Computed values

According to PBEsol, Ag6GeSO8 (I41/amd) (-0.5% biaxial strain in the (001) plane) has a strain energy per atom of 0.252 meV per atom and a mean in-plane stress (negative in compression) of -0.442 GPa. According to r2SCAN, C40 molybdenum disilicide (+1.6% biaxial strain in the (10-10) plane, other dimensions held) has a strain energy per atom of 11.40 meV per atom and a mean in-plane stress (negative in compression) of 8.431 GPa. At the MACE-MPA-0 (machine-learned potential) level, Y₄Ir₃Au intermetallic (P4/mmm) (+2% uniaxial strain along [100]) shows a strain energy per atom of 1.827 meV per atom and a uniaxial tensile stress (negative in compression) of 1.465 GPa. At the PET-OMat-S (machine-learned potential) level, Tl₃GaAlSb₅ (thallium gallium aluminum antimonide) (Imm2) (-0.8% biaxial strain in the (010) plane) shows a strain energy per atom of 1.024 meV per atom and a mean in-plane stress (negative in compression) of -0.571 GPa. According to PBEsol, Ti3InN (Pm-3m) (-2.4% biaxial strain in the (111) plane) has a strain energy per atom of 11.38 meV per atom and a mean in-plane stress (negative in compression) of -5.536 GPa. At the PET-OMAD-S (machine-learned potential) level, Zr₂Nb₂Ta₄SiGe₃ (I4mm) (-0.8% uniaxial strain along [001]) shows a strain energy per atom of 1.085 meV per atom and a uniaxial tensile stress (negative in compression) of -2.419 GPa. At the PET-MAD-S 1.6 (machine-learned potential) level, TaTiNb₄Ge₄ (tantalum titanium niobium germanide) (P4/m) (+2.25% biaxial strain in the (110) plane, other dimensions held) shows a strain energy per atom of 17.75 meV per atom and a mean in-plane stress (negative in compression) of 7.325 GPa. At the PBEsol level, Sr₂Bi₂O₂Se₃ (C2/m) (+3% biaxial strain in the (001) plane) shows a strain energy per atom of 11.18 meV per atom and a mean in-plane stress (negative in compression) of 2.392 GPa. At the MACE-MPA-0+D3(BJ) (machine-learned potential) level, Zn2Ga3AlO8 (R-3m) (+3.6% shear strain between [1-100] and [0001]) shows a strain energy per atom of 2.945 meV per atom and a shear stress σs of 2.543 GPa. According to r2SCAN, an ultrathin sheet of ScAlCl₆ (scandium aluminum chloride) (+0.75% biaxial strain in its plane) has a strain energy per atom of 0.325 meV per atom and a mean in-plane 2D stress (positive = tensile) of 0.326 N/m. At the MACE-MPA-0 (machine-learned potential) level, FeCoSi (iron cobalt silicide) (Pnma) (+2.4% biaxial strain in the (010) plane, other dimensions held) shows a strain energy per atom of 14.92 meV per atom and a mean in-plane stress (negative in compression) of 8.309 GPa. At the SevenNet-0 (machine-learned potential) level, FeCo₂Ga₃ intermetallic (P4/mmm) (+3% biaxial strain in the (001) plane, other dimensions held) shows a strain energy per atom of 20.01 meV per atom and a mean in-plane stress (negative in compression) of 7.996 GPa. At the r²SCAN+D4 level, In₄Te₂SeS (R3m) (+2.25% biaxial strain in the (0001) plane, other dimensions held) shows a strain energy per atom of 7.953 meV per atom and a mean in-plane stress (negative in compression) of 1.690 GPa. According to PBEsol, LaPtGa₂ intermetallic (Cmmm) (-4.5% biaxial strain in the (010) plane) (remark: doubtful: two programs disagree under PBEsol) has a strain energy per atom of 51.89 meV per atom. At the r2SCAN level, Ba2IrPtIn4 (Amm2) (-1% uniaxial strain along [010]) shows a strain energy per atom of 0.551 meV per atom and a uniaxial tensile stress (negative in compression) of -0.627 GPa. At the PBEsol level, Cd₃Zn₅S₆Te₂ (P3m1) (+1.6% biaxial strain in the (0001) plane, other dimensions held) shows a strain energy per atom of 5.057 meV per atom and a mean in-plane stress (negative in compression) of 2.097 GPa.